Computed values

r2SCAN gives orthorhombic V12MoGe3 (Pmmm) an optical absorption per unit volume of a small spherical particle in water between 400 and 700 nm of 11 μm²/μm³ and an optical absorption per unit volume of a small spherical particle in water between 700 and 1350 nm of 3.2 μm²/μm³.
r2SCAN gives PuNi5 (P6/mmm) a D(EF) of 0.92 per eV per atom.
r2SCAN+rVV10 shifted to the HSE06 gap predicts that Rb2YbI4 (I4/mmm) has a long-wavelength refractive index of 1.73, a high-frequency dielectric constant ε∞ of 3.01, a RI at 589 nm of 1.78, a long-wavelength refractive-index anisotropy of 0.021, a Δn(589 nm) of 0.034 and an Abbe number (νd) of 20.
r2SCAN gives La5Y3 (Cmmm) (remark: metallic, and in good metals electrons carry most of the heat) a Pugh's ratio B/G of 1.77, a longitudinal sound velocity vL of 3.04 km s⁻¹, a transverse sound velocity of 1.73 km s⁻¹, a mean sound speed of 1.92 km s⁻¹, a Debye temperature (ΘD) of 174 K and an amorphous limit of the lattice thermal conductivity of 0.33 W/(m K).